Calculated properties

PBEsol predicts that a (10-10)-oriented surface of hexagonal ZrAu2Al (space group #194) (7.6 Å thick) has a density of states within about 0.2 eV of the Fermi energy of 0.678 states/eV per atom.

optPBE-vdW predicts that tetragonal Y5Zn (space group #123) has a density of states within about 0.2 eV of the Fermi energy of 1.296 states/eV per atom.

r2SCAN gives a (101) film of LaPdBi2 (around 8 Å in thickness, indices relative to the ordered structure's axes) a density of states within about 0.2 eV of the Fermi energy of 0.642 states/eV per atom.

r2SCAN gives the (101) surface of Sn4SbAs2 (space group I-42m) (15.7 Å film) a density of states within about 0.2 eV of the Fermi energy of 0.360 states/eV per atom.

PBEsol predicts that a (11-20)-oriented surface of trigonal Nb2W3Mo4 (space group #164) (6.7 Å thick) has a density of states within about 0.2 eV of the Fermi energy of 0.964 states/eV per atom.

HSE06 predicts that tetragonal Mg4Pt5Cu (space group #123) has a density of states within about 0.2 eV of the Fermi energy of 0.197 states/eV per atom.

HSE06 predicts that cubic LiBa2RuO6 (space group #225) has a density of states within about 0.2 eV of the Fermi energy of 0.316 states/eV per atom, a degree of spin polarisation around EF of 100 % and a largest atomic spin magnetic moment of 0.698 μ_B.

HISS predicts that tetragonal HfPdCu (space group #107) has a density of states within about 0.2 eV of the Fermi energy of 0.264 states/eV per atom and a Fermi-surface average of vF of 6.984 10⁵ m/s.

BLYP gives a (11-20) film of CuIrS2 (about 14 Å thick (on the ordered crystal's own axes), with Ru for the outermost Ir) a density of states within about 0.2 eV of the Fermi energy of 0.294 states/eV per atom.

PBEsol gives a (0001)-oriented surface of hexagonal Pt2Te (space group #194) (4.3 Å thick) a density of states within about 0.2 eV of the Fermi energy of 0.719 states/eV per atom.

HISS gives tetragonal Pt5Zn4Ga (space group #123) a density of states within about 0.2 eV of the Fermi energy of 0.177 states/eV per atom.

LDA predicts that a (11-20)-oriented surface of rhombohedral PtNi2Si4 (space group #166) (5.5 Å thick) (remark: doubtful) has a density of states within about 0.2 eV of the Fermi energy of 0.307 states/eV per atom.

HSE06 gives a (110)-oriented surface of tetragonal Ru4RhPt3 (space group #99) (3.8 Å thick) a density of states within about 0.2 eV of the Fermi energy of 0.897 states/eV per atom.

HSE06 predicts that a (010) film of MnCr2TaO8 (around 10 Å in thickness, indices relative to the ordered structure's axes, outermost O exchanged for Se) has a density of states within about 0.2 eV of the Fermi energy of 0.158 states/eV per atom, a degree of spin polarisation around EF of 84.05 % and a largest atomic spin magnetic moment of 3.138 μ_B.

r2SCAN predicts that a (100) film of PdAg4Sn (around 9 Å in thickness, indices relative to the ordered structure's axes, outermost Ag exchanged for Cu) has a density of states within about 0.2 eV of the Fermi energy of 0.396 states/eV per atom.

r2SCAN gives the (110) surface of V3WCr (space group C2/m) (8.7 Å film) a density of states within about 0.2 eV of the Fermi energy of 1.013 states/eV per atom.

PBEsol predicts that a (100)-oriented surface of orthorhombic LuFeO3 (11.0 Å thick) has a density of states within about 0.2 eV of the Fermi energy of 0.491 states/eV per atom and a degree of spin polarisation around EF of -76.77 %.

HSE06 gives a (11-20)-oriented surface of trigonal Co5Pd3 (space group #156) (6.5 Å thick) (remark: doubtful: the run may have ended in a false, metastable or unconverged electronic or spin state) a density of states within about 0.2 eV of the Fermi energy of 0.206 states/eV per atom, a degree of spin polarisation around EF of 18.02 % and a largest atomic spin magnetic moment of 2.259 μ_B.

PBEsol gives a (10-11)-oriented surface of trigonal LaCu2P2 (space group #164) (12.1 Å thick) a density of states within about 0.2 eV of the Fermi energy of 0.667 states/eV per atom.

HSE06 gives a (100)-oriented surface of tetragonal Ti5PtZn2 (space group #139) (7.6 Å thick) a density of states within about 0.2 eV of the Fermi energy of 0.964 states/eV per atom.

HISS predicts that tetragonal Sr2PdAg (space group #123) has a density of states within about 0.2 eV of the Fermi energy of 0.391 states/eV per atom and a Fermi-surface average of vF of 7.023 10⁵ m/s.

PBEsol gives a (100)-oriented surface of tetragonal UCuPO (space group #129) (7.4 Å thick) a density of states within about 0.2 eV of the Fermi energy of 1.217 states/eV per atom, a degree of spin polarisation around EF of 90.32 % and a largest atomic spin magnetic moment of 1.545 μ_B.

PBEsol gives MnCo2Al3 (space group P4/mmm) a density of states within about 0.2 eV of the Fermi energy of 0.499 states/eV per atom, a degree of spin polarisation around EF of -18.74 %, a G_Hill of 108.3 GPa, a Young's modulus E in the Hill approximation of 269.4 GPa, a single-crystal elastic constant C11 of 300.5 GPa and a single-crystal elastic constant C12 of 116.4 GPa.

r²SCAN+D3(BJ) predicts that the (010) surface of IrGa2O6 (space group Pnnm) (10.3 Å film) has a density of states within about 0.2 eV of the Fermi energy of 0.482 states/eV per atom.

PBEsol predicts that a (100)-oriented surface of monoclinic Li2Ta3N5 (space group #12) (9.7 Å thick) has a density of states within about 0.2 eV of the Fermi energy of 0.166 states/eV per atom.

LDA gives NiB (space group I41/amd) a density of states within about 0.2 eV of the Fermi energy of 0.580 states/eV per atom.

HSE06 gives NiSi2 (space group Fm-3m) a density of states within about 0.2 eV of the Fermi energy of 0.236 states/eV per atom and a Fermi-surface average of vF of 7.685 10⁵ m/s.

HSEsol predicts that tetragonal V2RhGa (space group #139) has a density of states within about 0.2 eV of the Fermi energy of 0.336 states/eV per atom.

PBEsol predicts that a (11-20)-oriented surface of rhombohedral LaIrNi2 (space group #160) (4.2 Å thick) has a density of states within about 0.2 eV of the Fermi energy of 1.467 states/eV per atom.

HSEsol gives a (001)-oriented surface of orthorhombic IrGe4 (space group #68) (8.5 Å thick) a density of states within about 0.2 eV of the Fermi energy of 0.386 states/eV per atom.

PBEsol gives tetragonal V5Mo4 (space group #139) a density of states within about 0.2 eV of the Fermi energy of 0.880 states/eV per atom, a G_Hill of 66.01 GPa, a Young's modulus E in the Hill approximation of 180.9 GPa, a single-crystal elastic constant C11 of 387.0 GPa, a single-crystal elastic constant C12 of 155.3 GPa and a single-crystal elastic constant C13 of 154.9 GPa.

HSE06 gives a (110)-oriented surface of tetragonal Ti3MoGa2 (space group #123) (11.3 Å thick) a density of states within about 0.2 eV of the Fermi energy of 0.541 states/eV per atom.